{"compound": "bare W(110)", "system": "reaction Mo(MeCp)(CO)2(NO) → O* + C8H7MoNO2* (Mo(MeCp)(CO)2(NO) = dicarbonyl(methylcyclopentadienyl)(nitrosyl)molybdenum) at a full inhibitor layer of bis(dimethylamino)dimethylsilane (bound by SiMe2(NMe2)2 → SiC4H12N* + C2H6N*; 1.3 per nm²), 1.48 nm² cell", "method": "optB88-vdW//r²SCAN+rVV10", "remark": "not checked against measurements; an unconfirmed saddle; the inhibitors move aside, over an unknown barrier", "transition-state energy (relative to the separated reactants) [eV]": -0.63}